First-principles data

At the r2SCAN+rVV10 level, C15H18N2O2S [No. 2] shows a nearest-neighbour H–N distance of 1.03 Å, a nearest-neighbour C–H distance of 1.08 Å, a nearest-neighbour C–N distance of 1.33 Å, a closest C–C contact distance of 1.37 Å and a nearest-neighbour O–S distance of 1.45 Å.
At the r²SCAN level, Mg2Ga [P-62c] shows a worst-axis ρ_0λ of 25.2 ×10⁻¹⁶ Ω m².